Calculated properties

[rVV10] ordered PtSe1.8Te0.2 [Cm, no. 8], nanosheet, layer number N = 1 (remark: doubtful): VBM depth below vacuum = 5.59 eV
[r²SCAN+D3(BJ)-ATM] delafossite CuO2Sc(11-20) surface [R-3m, no. 166], 9.6 Å thin film: VBM depth below vacuum = 4.26 eV
[mBEEF] Al6AsSb5 [C2], (100) surface, 6.4 Å film: VBM depth below vacuum = 5.53 eV
[DFT-LDA] N3TaZr(100) surface [Pnma, no. 62], 8.6 Å thin film: VBM depth below vacuum = 5.60 eV
[DFT-LDA] S2Sb6Se2Te5 [C2/m, no. 12], nanosheet, layer number N = 1: VBM depth below vacuum = 5.28 eV
[HSE06 hybrid DFT] FrCuO [Cmcm], (100) surface, 12.2 Å film: VBM depth below vacuum = 2.96 eV
[r2SCAN meta-GGA] ordered Mg0.5Zn0.5Te(100) surface [Pnma, no. 62], 11.2 Å thin film: VBM depth below vacuum = 5.79 eV
[r2SCAN meta-GGA] Br4Cl2Rb2Te(101) surface [I4/m, no. 87], 18.3 Å thin film: VBM depth below vacuum = 6.23 eV
[HISS] HgSSe2Zn2(010) surface [Imm2, no. 44], 4.0 Å thin film: VBM depth below vacuum = 6.21 eV
[DFT (PBEsol)] ordered Mg0.8Cd0.2Te(11-20) surface [R3m, no. 160], 9.1 Å thin film: VBM depth below vacuum = 5.74 eV
[rVV10] silicon phosphide (SiP) [R3m, no. 160], nanosheet, 4L (remark: doubtful): VBM depth below vacuum = 5.17 eV
[rVV10] bismuth telluride (Bi2Te3) [Pnma, no. 62], nanosheet, 2L: VBM depth below vacuum = 5.13 eV; vs observed: Bi2Te3 (R-3m): ionisation energy = 5.3 eV (photoemission threshold)
[r²SCAN+D4] BaZnCl4 [Pbcn], (001) surface, 10.2 Å film: VBM depth below vacuum = 8.06 eV
[DFT (PBEsol)] indium antimonide (InSb) [P42/mnm, no. 136], (101) slab, 12.0 Å thin film: VBM depth below vacuum = 4.71 eV; vs observed: InSb (F-43m): ionisation energy = 4.8 eV (photoemission threshold)
[DFT-LDA] AsBaO6Sb(11-20) surface [P312, no. 149], 5.1 Å thin film: VBM depth below vacuum = 7.01 eV
[SG4] TlAsS2 [P-1], sheet, 1 layer: VBM depth below vacuum = 4.78 eV